Computed values

Calculations on the Zr(Al)–Mg(Al) complex in w-AlN (charge +1, spin 1/2, about Cs symmetry, nucleus: Al with 4 N at 1.87 to 1.91 Å, 1.91 Å from the atom with the most spin, mean of 2 alike) with PBEsol on HSE06 geometries yield an e²qQ/h of ²⁷Al of 4.73 MHz and an atomic spin population (Voronoi partitioning) of 0.000 electrons.

With r²SCAN on HSE06 geometries, we obtain for Se(O) in sapphire (Al2O3) (charge +1, spin 1/2, about C2 symmetry, nucleus: Al with 5 O at 1.76 to 2.12 Å and 1 Se at 2.33 Å, 2.33 Å from the atom with the most spin, mean of 2 alike) (remark: this charge is never the stable one) an e²qQ/h of ²⁷Al of -8.98 MHz and an atomic spin population (Voronoi partitioning) of 0.022 electrons.